r2SCAN+rVV10 run on freestanding corundum-type Ga2O3 (α phase, R-3c) nanosheet with (11-20) faces and a thickness of 4 cation layers, pristine surface, indexed using lattice parameters 5.0, 5.0 and 13.4 Å (remark: not checked against measurements) finished: energy of the crystal that it was cut from relative to the bulk β (C2/m) phase = -1.3 meV per cation